Calculated properties

Crystal & Symmetry & Theory & Magnetic moment per atom [μ_B/atom] \\
\hline
MgGa4As2S4 & I-42d & r²SCAN+rVV10 & 0.0 \\
TiMo2P & I-42m & r²SCAN & 0.0 \\